orthorhombic TiMoSi2 (space group Pmm2, #25), +0.75% biaxial strain in the (001) plane; optB88-vdW; density of states N(E) averaged over approximately E_F ± 0.2 eV 0.468 states/eV per atom; Fermi velocity averaged over the Fermi surface 5.233 10⁵ m/s